Computed values

At the PET-OMAD-S+D3(BJ) (machine-learned potential) level, GaAl<sub>2</sub>P<sub>2</sub>N (Imm2, orthorhombic) shows a bulk modulus of 110 GPa.
At the DFT-PBEsol level, HfZr<sub>3</sub>O<sub>2</sub> (C2/m, monoclinic) shows a bulk modulus of 172 GPa.
At the PET-OMAD-S (machine-learned potential) level, Sc<sub>3</sub>BSn (Pm-3m, cubic) shows a bulk modulus of 84 GPa.
According to MACE-MPA-0 (machine-learned potential), ZrCu4ZnAl2 (P4/mmm) has a bulk modulus of 126 GPa.
According to rVV10, Ca<sub>2</sub>Ge<sub>4</sub>As<sub>3</sub>P (Pm, monoclinic) has a bulk modulus of 45 GPa.
At the DFT-PBEsol level, MgOsO4 (Pnc2) shows a bulk modulus of 166 GPa.
According to MACE-MPA-0 (machine-learned potential), Rb2SeCl4I2 (I4/m) has a bulk modulus of 7 GPa.
At the vdW-DF2 level, Al<sub>3</sub>NP<sub>2</sub> (Imm2, orthorhombic) shows a bulk modulus of 94 GPa.
According to DFT-PBEsol, Zn<sub>2</sub>SiGeSb<sub>4</sub> (I-4, tetragonal) has a bulk modulus of 55 GPa.
At the DFT-PBEsol level, La<sub>3</sub>SbAs<sub>2</sub> (Immm, orthorhombic) shows a bulk modulus of 65 GPa.
According to Stillinger-Weber (force field), Cd<sub>4</sub>Hg<sub>2</sub>S<sub>3</sub>Te<sub>2</sub>Se (Cm, monoclinic) has a bulk modulus of 54 GPa.
According to DFT-HSE06, MgYIr2Ge2 (P-3m1) has a bulk modulus of 127 GPa.
According to PET-OMAD-S (machine-learned potential), Sc<sub>5</sub>GaN<sub>6</sub> (P2/m, monoclinic) has a bulk modulus of 194 GPa.
According to SevenNet-0 (machine-learned potential), In<sub>3</sub>Al<sub>2</sub>P<sub>2</sub>Sb<sub>3</sub> (R3m, rhombohedral) has a bulk modulus of 46 GPa.
According to PET-OMAD-S (machine-learned potential), ZrVCSi (P-3m1, trigonal) has a bulk modulus of 172 GPa.
According to PET-MAD-S 1.6 (machine-learned potential), HfAgCuIn (F-43m, cubic) has a bulk modulus of 114 GPa.
According to SevenNet-l3i5 (machine-learned potential), BaPb<sub>2</sub>SnTe<sub>4</sub> (P2/m, monoclinic) has a bulk modulus of 32 GPa.
According to SevenNet-0 (machine-learned potential), Sc<sub>3</sub>Mn<sub>2</sub>Pd (P4/mmm, tetragonal) (remark: doubtful: it relaxed to a cell whose proportions differ from the given one's by over 8%) has a bulk modulus of 83 GPa.
According to DFT-PBEsol, Y<sub>2</sub>LaGaN (P4/mmm, tetragonal) has a bulk modulus of 86 GPa.
According to PET-OMat-S (machine-learned potential), ScAuCu (Cmcm, orthorhombic) has a bulk modulus of 106 GPa.
At the SevenNet-0 (machine-learned potential) level, Pd<sub>9</sub>Mg<sub>2</sub>Cd (P-3m1, trigonal) shows a bulk modulus of 128 GPa.
According to PET-OMat-S (machine-learned potential), Ba<sub>2</sub>Cu<sub>2</sub>In (Immm, orthorhombic) (remark: doubtful: it relaxed to a cell whose proportions differ from the given one's by over 8%) has a bulk modulus of 27 GPa.
According to PET-OMAD-S (machine-learned potential), KAgTe (P-6m2, hexagonal) has a bulk modulus of 26 GPa.
At the PET-OMat-S (machine-learned potential) level, Li<sub>4</sub>Ge<sub>4</sub>AsP<sub>3</sub> (R3m, rhombohedral) shows a bulk modulus of 36 GPa.
At the DFT-PBEsol level, HfOsIrAl (F-43m, cubic) shows a bulk modulus of 243 GPa.
According to DFT-PBEsol, Co<sub>10</sub>TiAl (Imm2, orthorhombic) has a bulk modulus of 219 GPa.
At the PET-OMat-S (machine-learned potential) level, MgBe2ZnSe3S (Cm) shows a bulk modulus of 63 GPa.
According to DFT-r2SCAN, Cu2HgGeTeSSe2 (P1) has a bulk modulus of 61 GPa.
According to PET-MAD-S 1.6 (machine-learned potential), I₆KRb₃Tl₂ (C2, no. 5) has a bulk modulus of 12 GPa.
According to GFN1-xTB (tight binding), Pb<sub>5</sub>GeTe<sub>6</sub> (C2/m, monoclinic) has a bulk modulus of 94 GPa.
According to DFT-HSE06, Ca2Ag2Al (Immm) has a bulk modulus of 47 GPa.
According to DFT-PBEsol, TaRh (Pnma, orthorhombic) has a bulk modulus of 242 GPa.